First-principles data

Crystal; Space group; Functional; ε′(633 nm); Imaginary part of the dielectric function at 633 nm
Ca₃Ga₁₁; No. 71; r2SCAN; -5.8; 28